First-principles data

crystal	symmetry	case	theory	result
AgCoPdO4	Imma, #74	at 300 K	r²SCAN+U	lattice component of thermal conductivity (κ_l) 9.6 W/m·K; isotopically pure lattice thermal conductivity 9.8 W/m·K; lattice thermal conductivity including grain-boundary scattering (100 nm grains) 6.5 W/m·K; phonon thermal diffusivity 3.5 mm²/s; constant-volume volumetric heat capacity ρc_v 2.73 MJ/(m³ K); heat-capacity-weighted anharmonic linewidth (% of frequency) 0.94
SrAu2S4	I4_1/a, #88	at 300 K	DFT (r2SCAN)	lattice component of thermal conductivity (κ_l) 8.4 W/m·K; isotopically pure lattice thermal conductivity 8.5 W/m·K; lattice thermal conductivity including grain-boundary scattering (100 nm grains) 3.9 W/m·K; phonon thermal diffusivity 5.1 mm²/s; constant-volume volumetric heat capacity ρc_v 1.66 MJ/(m³ K); heat-capacity-weighted anharmonic linewidth (% of frequency) 0.91
La2(CN2)NCl	Cmmm, #65	at 300 K	DFT (r2SCAN)	lattice thermal conductivity along the a axis 2.4 W/m·K; b-direction phonon thermal conductivity k_ph 2.6 W/m·K; lattice thermal conductivity along [001] 6.0 W/m·K
HgBeSe2	Pna21	at 300 K	DFT (r2SCAN)	lattice component of thermal conductivity (κ_l) 1.3 W/m·K; isotopically pure lattice thermal conductivity 1.3 W/m·K; lattice thermal conductivity including grain-boundary scattering (100 nm grains) 0.78 W/m·K; phonon thermal diffusivity 0.77 mm²/s; constant-volume volumetric heat capacity ρc_v 1.66 MJ/(m³ K); heat-capacity-weighted anharmonic linewidth (% of frequency) 2.8
Y2TeSe2	Immm, #71	at 600 K	r²SCAN+rVV10	lattice component of thermal conductivity (κ_l) 2.2 W/m·K; isotopically pure lattice thermal conductivity 2.2 W/m·K; lattice thermal conductivity including grain-boundary scattering (100 nm grains) 1.8 W/m·K; phonon thermal diffusivity 1.7 mm²/s; constant-volume volumetric heat capacity ρc_v 1.30 MJ/(m³ K); heat-capacity-weighted anharmonic linewidth (% of frequency) 6.9
MgInSb	Pnma, #62	at 300 K	r²SCAN+rVV10	lattice thermal conductivity along the a axis 0.49 W/m·K; b-direction phonon thermal conductivity k_ph 0.62 W/m·K; lattice thermal conductivity along [001] 0.62 W/m·K
Hf2TiS6	C2/m, #12	at 300 K	r²SCAN+rVV10	lattice thermal conductivity along the a axis 2.5 W/m·K; b-direction phonon thermal conductivity k_ph 5.9 W/m·K; lattice thermal conductivity along [001] 3.6 W/m·K
BaV4O9	P2/c, #13	at 300 K	r²SCAN+U	lattice component of thermal conductivity (κ_l) 3.6 W/m·K; isotopically pure lattice thermal conductivity 3.6 W/m·K; lattice thermal conductivity including grain-boundary scattering (100 nm grains) 2.7 W/m·K; phonon thermal diffusivity 1.4 mm²/s; constant-volume volumetric heat capacity ρc_v 2.56 MJ/(m³ K); heat-capacity-weighted anharmonic linewidth (% of frequency) 1.8
Nb2PdSe2S4	C2/m	at 300 K	r²SCAN+rVV10	lattice component of thermal conductivity (κ_l) 16 W/m·K; isotopically pure lattice thermal conductivity 16 W/m·K; lattice thermal conductivity including grain-boundary scattering (100 nm grains) 8.2 W/m·K; phonon thermal diffusivity 8.5 mm²/s; constant-volume volumetric heat capacity ρc_v 1.83 MJ/(m³ K); heat-capacity-weighted anharmonic linewidth (% of frequency) 0.86
Nd3MnGaS7	P6_3, #173	at 600 K	DFT (r2SCAN)	lattice thermal conductivity along the a axis 0.88 W/m·K; b-direction phonon thermal conductivity k_ph 0.88 W/m·K; lattice thermal conductivity along [001] 1.3 W/m·K
Cs3Y2Br9	R-3c, #167	at 300 K	r²SCAN+rVV10	lattice component of thermal conductivity (κ_l) 0.31 W/m·K; isotopically pure lattice thermal conductivity 0.32 W/m·K; lattice thermal conductivity including grain-boundary scattering (100 nm grains) 0.30 W/m·K; phonon thermal diffusivity 0.28 mm²/s; constant-volume volumetric heat capacity ρc_v 1.12 MJ/(m³ K); heat-capacity-weighted anharmonic linewidth (% of frequency) 6.0
V2Fe3Ge2	R3m, #160	at 300 K	DFT (r2SCAN)	lattice thermal conductivity along the a axis 19 W/m·K; b-direction phonon thermal conductivity k_ph 19 W/m·K; lattice thermal conductivity along [001] 17 W/m·K
GdAl3(BO3)4	R32	at 600 K	DFT (r2SCAN)	lattice thermal conductivity along the a axis 5.3 W/m·K; b-direction phonon thermal conductivity k_ph 5.3 W/m·K; lattice thermal conductivity along [001] 5.1 W/m·K
Ba3Ge6O12N2	P-3, #147	at 600 K	DFT (r2SCAN)	lattice thermal conductivity along the a axis 1.3 W/m·K; b-direction phonon thermal conductivity k_ph 1.3 W/m·K; lattice thermal conductivity along [001] 0.78 W/m·K
YAlS3	Pnma, #62	at 600 K	DFT (r2SCAN)	lattice component of thermal conductivity (κ_l) 1.4 W/m·K; isotopically pure lattice thermal conductivity 1.4 W/m·K; lattice thermal conductivity including grain-boundary scattering (100 nm grains) 1.3 W/m·K; phonon thermal diffusivity 0.69 mm²/s; constant-volume volumetric heat capacity ρc_v 2.09 MJ/(m³ K); heat-capacity-weighted anharmonic linewidth (% of frequency) 6.7
suredaite (PbSnS3)	-	at 300 K	r²SCAN+rVV10	lattice component of thermal conductivity (κ_l) 1.7 W/m·K; isotopically pure lattice thermal conductivity 1.7 W/m·K; lattice thermal conductivity including grain-boundary scattering (100 nm grains) 1.3 W/m·K; phonon thermal diffusivity 1.1 mm²/s; constant-volume volumetric heat capacity ρc_v 1.63 MJ/(m³ K); heat-capacity-weighted anharmonic linewidth (% of frequency) 2.7
Cu2ZrTeSeS	C2/m	at 300 K	DFT (r2SCAN)	lattice thermal conductivity along the a axis 1.9 W/m·K; b-direction phonon thermal conductivity k_ph 3.7 W/m·K; lattice thermal conductivity along [001] 1.0 W/m·K
Na3AgO2	Ibam, #72	at 300 K	DFT (r2SCAN)	lattice component of thermal conductivity (κ_l) 4.3 W/m·K; isotopically pure lattice thermal conductivity 4.4 W/m·K; lattice thermal conductivity including grain-boundary scattering (100 nm grains) 3.2 W/m·K; phonon thermal diffusivity 1.7 mm²/s; constant-volume volumetric heat capacity ρc_v 2.54 MJ/(m³ K); heat-capacity-weighted anharmonic linewidth (% of frequency) 3.6
Sr7Mn4O15	P2_1/c, #14	at 300 K	r²SCAN+U	lattice thermal conductivity along the a axis 1.6 W/m·K; b-direction phonon thermal conductivity k_ph 1.7 W/m·K; lattice thermal conductivity along [001] 1.8 W/m·K
YGaO3	C2/c	at 300 K	DFT (r2SCAN)	lattice thermal conductivity along the a axis 5.6 W/m·K; b-direction phonon thermal conductivity k_ph 4.6 W/m·K; lattice thermal conductivity along [001] 7.0 W/m·K
CuZnRhF6	P42nm	at 300 K	DFT (r2SCAN)	lattice thermal conductivity along the a axis 3.0 W/m·K; b-direction phonon thermal conductivity k_ph 3.0 W/m·K; lattice thermal conductivity along [001] 3.2 W/m·K
Zr2Pd2GaSb	I-42d	at 300 K	DFT (r2SCAN)	lattice component of thermal conductivity (κ_l) 12 W/m·K; isotopically pure lattice thermal conductivity 12 W/m·K; lattice thermal conductivity including grain-boundary scattering (100 nm grains) 6.5 W/m·K; phonon thermal diffusivity 6.0 mm²/s; constant-volume volumetric heat capacity ρc_v 1.93 MJ/(m³ K); heat-capacity-weighted anharmonic linewidth (% of frequency) 0.41
farringtonite-type Co3(PO4)2	P21/c	at 300 K	r²SCAN+U	lattice thermal conductivity along the a axis 4.7 W/m·K; b-direction phonon thermal conductivity k_ph 2.9 W/m·K; lattice thermal conductivity along [001] 4.5 W/m·K
Cu3(SeO3)2Br2	C2/m, #12	at 300 K	r²SCAN+rVV10	b-direction phonon thermal conductivity k_ph 3.2 W/m·K